DFT-r2SCAN run on Sr2La2MgO4(O2)2 in C2/c, no. 15 finished: shear modulus = 54 GPa, Young's modulus = 140 GPa
DFT-r2SCAN run on Zr2Si3 in Pmmn finished: shear modulus = 99 GPa, Young's modulus = 239 GPa
DFT-r2SCAN run on erbium cobalt antimonide ErCoSb in F-43m, no. 216 finished: formation energy = -0.6 eV/atom
DFT-HSE06 run on Nd2(XeF2)5(AsF6)6 in C2/m, no. 12 (remark: 4f levels left out) finished: calculated least direct gap = 4.83 eV, calculated band gap with spin-orbit coupling = 4.69 eV
DFT-r2SCAN run on Be2SiC2 (2 0 1) in P-4m2, no. 115 (remark: may be polar) finished: surface energy = 1.9 J/m2
DFT-HSE06 run on zirconium tantalum oxide Zr2Ta2O9 in Cmmm, no. 65 finished: net magnetic moment = 0.0 μB/atom
Boltzmann equation in r2SCAN+rVV10 run on cesium thallium tin sulfide CsTl3Sn4S6 in P2_1, no. 4, temperature: 300 finished: mean lattice thermal conductivity in r2SCAN with dispersion forces at 300 K = 0.38 W/(m K), lattice thermal conductivity in its worst direction at 300 K by the Boltzmann equation in r2SCAN = 0.28 W/(m K), ratio of the best direction's lattice thermal conductivity to the worst's at 300 K by the Boltzmann equation in r2SCAN = 1.95, mean width of the phonons, as a share of their frequency, at 300 K by the Boltzmann equation in r2SCAN = 6.86 %, share of the lattice thermal conductivity that is tunnelling between modes at 300 K by the Boltzmann equation in r2SCAN = 48.96 %
r2SCAN+rVV10 run on Na2BaPdV2O8 in P-1, no. 2 finished: formation energy = -2.4 eV/atom
DFT-HSE06 run on AlBP2 in I-42d, no. 122 finished: calculated band gap = 1.5 eV
r2SCAN+rVV10 run on SrBiO2I in Pnma, no. 62 finished: calculated band gap = 3.6 eV
DFT-r2SCAN run on SnGeSi4 in R-3m, no. 166 finished: density = 3.68 g/cm³, energy above competing phases = 97 meV/atom, cohesive energy = 4.21 eV/atom
DFT-r2SCAN run on zirconium manganese nickel antimonide Zr2MnNi3Sb3 in Imm2, no. 44 finished: density = 7.73 g/cm³, energy above competing phases = 14 meV/atom, cohesive energy = 4.65 eV/atom, states at Fermi level = 0.34 per eV per atom
DFT-r2SCAN run on NaIO3 (sodium iodate) in R3c, no. 161, (0001) facet finished: surface energy = 0.3 J/m2
r2SCAN with the gap of HSE06, with independent particles run on potassium lanthanum tin selenide KLaSn3Se5 in R3m, no. 160 finished: film's extinction coefficient k at 365 nm = 2.46, film's refractive index n at 365 nm = 3.48
DFT-r2SCAN run on strontium osmium rhodium phosphide SrOsRhP2 in I-4m2, no. 119, (0 0 1) facet finished: work function = 1.7 eV
DFT-r2SCAN run on ordered Hf0.75Zr0.25N in Pm-3m, no. 221 finished: bulk modulus = 278 GPa
DFT-r2SCAN run on rhenium boride Re2B in C2/m, no. 12 finished: density = 18.31 g/cm³, energy above competing phases = 23 meV/atom, cohesive energy = 7.34 eV/atom, states at Fermi level = 0.31 per eV per atom
r2SCAN+rVV10 run on Ca3Bi2Te6 in R-3m finished: net magnetic moment = 0.0 μB/atom
rev-vdW-DF2 run on barium cadmium bismuth antimonide BaCd2BiSb in Pnma, no. 62 finished: net magnetic moment = 0.0 μB/atom
DFT-r2SCAN run on TaCu3 in P4/nmm finished: density = 11.69 g/cm³, energy above competing phases = 48 meV/atom, cohesive energy = 4.86 eV/atom, states at Fermi level = 0.42 per eV per atom
r2SCANh run on La2MoO6 in I41/acd (remark: without LO-TO splitting) finished: highest zone-center phonon frequency = 937 cm-1
DFT-r2SCAN run on Pb6Bi4SnTe11Se2 in P-1, no. 2 finished: formation energy = -0.4 eV/atom
DFT-HSE06 run on lithium copper hydride LiCuH2 in P-4m2, no. 115 finished: volume = 9 Å³/atom
DFT-r2SCAN run on phenakite-type Be2GeO4 finished: Debye mean of the sound speeds = 5.26 km/s, highest sound speed in any direction = 9.65 km/s, lowest sound speed in any direction = 4.43 km/s, acoustic impedance of a polycrystal = 33.7 MRayl, least lattice thermal conductivity at 300 K by Cahill's model = 1.58 W/(m K)